First-principles data

| crystal | symmetry | case | method | maximum power factor per unit relaxation time (PF/τ) for Seebeck magnitudes ≥ 100 μV/K at room temperature [×10¹⁰ W/(m K² s)] |
|---|---|---|---|---|
| Ca$_4$Cu$_3$Zn$_2$P$_5$ | P6$_3$/mmc | electron transport | HSE06 + spin-orbit coupling | 13 |